Computed values

Within PET-OMat-S (machine-learned potential), Mn incorporated on the Rh sublattice in cubic RhCo7 in #225 (1-in-4 replacement) is found to have a substitution energy of 0.06 eV. A neutral C-site vacancy (next to 3 Ge and 1 Si) in rhombohedral ordered Ge0.5Si3.5C in #160 (cell size N_atoms = 30) was studied in GFN1-xTB (tight binding), where its D(E) averaged from about 0.4 eV below to about 0.4 eV above E_F equals 0.189 states/eV per atom. Within HSE06, Ta7Ir in Pm-3 is found to have a D(E) averaged from about 0.4 eV below to about 0.4 eV above E_F of 0.647 states/eV per atom. Within r2SCAN, Sr2GdO4 in Pbam is found to have a D(E) averaged from about 0.4 eV below to about 0.4 eV above E_F of 0.373 states/eV per atom, a spin polarization around the Fermi energy of 94.04 % and a largest local magnetic moment (spin contribution) of 6.766 μB. cubic Ni3Zn in #221 was studied in PBEsol+DMFT, where its largest screened d-shell local moment in the paramagnetic phase equals 0.225 μB, its maximum equal-time d-shell moment equals 0.990 μB and its quasiparticle mass renormalization equals 1.962. Within PBEsol+D3(BJ), the (100) surface of BiInSe3 in Pnma (4.9 Å film) is found to have an electron affinity of 4.75 eV. Within HSE06, a (110)-oriented surface of tetragonal Au8Ag in #139 (18.3 Å slab) (remark: doubtful) is found to have a D(E) averaged from about 0.2 eV below to about 0.2 eV above E_F of 0.215 states/eV per atom. Within r2SCAN, a neutral Ti-on-Si antisite (site 8 of 8) in Zr2Ti5NiSi8 in Pm (32-atom cell) is found to have a mean outward NN displacement Δr around the defect of 0.055 Å and a maximum displacement of a host atom from its unrelaxed position of 0.179 Å. A neutral Mo-site vacancy in hexagonal Zr3Nb2MoN6 in #187 (48-atom simulation cell, with respect to the elemental phases) was studied in PBEsol, where its E_form equals 0.93 eV. Within r2SCAN, tetragonal ordered Cs0.5Rb0.5Sn2Br5 in #97 (remark: doubtful) is found to have an electron band mass of 0.41 m0. tetragonal CrPdAu2 in #123 was studied in PBEsol+DMFT, where its largest screened d-shell local moment in the paramagnetic phase equals 4.434 μB and its maximum equal-time d-shell moment equals 4.505 μB. Within HSE06, a (100)-oriented surface of tetragonal ordered CdS0.8Se0.2 in #82 (18.6 Å slab) is found to have a calculated smallest direct gap of 1.677 eV. Within HSE06, a neutral Cl-site vacancy (site 2 of 2) in rhombohedral KNa2LaCl6 in #146 (cell size N_atoms = 30) is found to have a calculated maximum bandgap in the neighbourhood of the Fermi energy of 4.733 eV, a calculated E_LUMO − E_HOMO of 0.900 eV, a cell spin magnetic moment of 1 μB and a largest local magnetic moment (spin contribution) of 0.167 μB. monoclinic ordered GaTe0.375Se0.625 in #8 was studied in HISS, where its calculated band gap equals 1.71 eV. A (001)-oriented surface of orthorhombic Sc2InN in #63 (9.0 Å slab) was studied in PBEsol, where its D(E) averaged from about 0.2 eV below to about 0.2 eV above E_F equals 0.557 states/eV per atom. Within r2SCAN, Br substituting for O (site 1 of 4) in K2ZnSi2O6 in C2221 (1 in 24) is found to have a unit-cell parameter a of 6.508 Å, a b-axis lattice constant of 9.608 Å, a c of 10.73 Å, an average bond length at the dopant site (2 nearest neighbors) of 2.511 Å and a change in average atomic volume of 6.987 %. Bi incorporated on the Ca sublattice in monoclinic CaLa2Se4 in #10 (1-in-4 replacement) was studied in r2SCAN, where its unit-cell parameter a equals 7.179 Å, its b-axis lattice constant equals 4.385 Å, its c equals 7.477 Å, its average bond length at the dopant site (6 nearest neighbors) equals 3.034 Å and its change in average atomic volume equals -0.488 %. Cu incorporated on the Zn sublattice (8-fold site) in orthorhombic Ca5Zn3 in #69 (1-in-12 replacement) was studied in r2SCAN, where its substitution energy equals 0.54 eV. A (010)-oriented surface of monoclinic YZrSe3 in #11 (3.8 Å slab) was studied in r2SCAN+SOC, where its electron affinity equals 4.13 eV. Within HSE06, a neutral Ga vacancy in Sc4RuInGa2 in R-3m (32-atom cell) is found to have a D(E) averaged from about 0.4 eV below to about 0.4 eV above E_F of 0.335 states/eV per atom. Po substituting for S in a sheet of Re2SSeTe2 (1 in 6) was studied in HSE06 (remark: doubtful: the cell isn't fully relaxed), where its calculated maximum bandgap in the neighbourhood of the Fermi energy equals 1.728 eV and its calculated E_LUMO − E_HOMO equals 1.728 eV. A neutral Cm-on-Pt antisite in CmPt2 in Fd-3m (24-atom cell) was studied in PBEsol, where its D(E) averaged from about 0.4 eV below to about 0.4 eV above E_F equals 0.693 states/eV per atom, its spin polarization around the Fermi energy equals -20.04 %, its cell spin magnetic moment equals 62.18 μB and its largest local magnetic moment (spin contribution) equals 6.643 μB. Cr incorporated on the Fe sublattice in L12 Fe3Pt in #221 (1-in-24 replacement) was studied in r2SCAN (remark: doubtful: the cells may differ in a second way, such as a distortion that only some of them made, so their differences needn't come from the stated change), where its D(E) averaged from about 0.4 eV below to about 0.4 eV above E_F equals 0.765 states/eV per atom, its spin polarization around the Fermi energy equals -57.45 %, its cell spin magnetic moment equals 74.09 μB and its largest local magnetic moment (spin contribution) equals 3.188 μB. Within rVV10, a nanosheet of trigonal Mg2Ga2S2Se3 in #164 (2 ML) is found to have an electron band mass of 0.11 m0. CrRh3 in Pm-3m was studied in LDA, where its D(E) averaged from about 0.2 eV below to about 0.2 eV above E_F equals 0.927 states/eV per atom, its ⟨v_F⟩ equals 4.790 10⁵ m/s, its spin polarization around the Fermi energy equals 40.01 % and its largest local magnetic moment (spin contribution) equals 1.416 μB. Within PBEsol, Zr3W3Al2C4 in P-3m1 is found to have a D(E) averaged from about 0.4 eV below to about 0.4 eV above E_F of 0.374 states/eV per atom. monoclinic ordered Ba2AuS2Br0.5Cl0.5 in #10 was studied in PBEsol, where its mean nearest-neighbor separation equals 2.739 Å, its unit-cell parameter a equals 9.165 Å, its b-axis lattice constant equals 5.223 Å, its c equals 9.327 Å and its ∠(a, c) of the conventional cell equals 118.9 deg. The (10-10) surface of Fe2Rh3Cu in P-3m1 (3.6 Å film) was studied in PBEsol, where its D(E) averaged from about 0.2 eV below to about 0.2 eV above E_F equals 1.100 states/eV per atom and its spin polarization around the Fermi energy equals 0.16 %. Pd incorporated on the Ca sublattice in α-calcium fluoride (1-in-8 replacement) was studied in r2SCAN, where its substitution energy equals 9.09 eV. Within HSE06, a (010)-oriented surface of monoclinic ordered Zr0.5Ti0.5MoC2 in #12 (6.2 Å slab) is found to have a D(E) averaged from about 0.2 eV below to about 0.2 eV above E_F of 0.365 states/eV per atom. The (100) surface of TeSe in P212121 (9.5 Å film) was studied in LDA, where its electron affinity equals 4.81 eV. Within HSE12, tetragonal ZrPd6In in #123 is found to have a calculated band gap of 0.00 eV.